Computed values

PET-OMat-S (machine-learned potential) gives Ba₆MgCu (space group I4/mmm) (remark: without LO-TO splitting) a highest phonon wavenumber at q = 0 (without LO–TO splitting) of 163 cm⁻¹.
PET-OMat-S (machine-learned potential) predicts that RuAgCo (space group Pmm2) (remark: without LO-TO splitting) has a highest phonon wavenumber at q = 0 (without LO–TO splitting) of 225 cm⁻¹.
PET-OMAD-S (machine-learned potential) gives Ru₂As₃P (space group Pm) (remark: without LO-TO splitting) a highest phonon wavenumber at q = 0 (without LO–TO splitting) of 400 cm⁻¹.
Stillinger-Weber (force field) predicts that Hg₃Zn₂Te₅ (space group R3m) (remark: without LO-TO splitting) has a highest phonon wavenumber at q = 0 (without LO–TO splitting) of 267 cm⁻¹.
DFT-PBEsol predicts that PdAuIn₄ (space group P4/mmm) (remark: without LO-TO splitting) has a highest phonon wavenumber at q = 0 (without LO–TO splitting) of 166 cm⁻¹.
DFT (r2SCAN) gives Cd₆SSeTe₄ (space group Cm) (remark: without LO-TO splitting) a highest phonon wavenumber at q = 0 (without LO–TO splitting) of 286 cm⁻¹.
hybrid DFT (HSE06) predicts that V₄W (space group I4/m) (remark: without LO-TO splitting) has a highest phonon wavenumber at q = 0 (without LO–TO splitting) of 262 cm⁻¹.
HSE12s predicts that B2 TaMo (on the lattice of MoW) (remark: without LO-TO splitting) has a highest phonon wavenumber at q = 0 (without LO–TO splitting) of 257 cm⁻¹.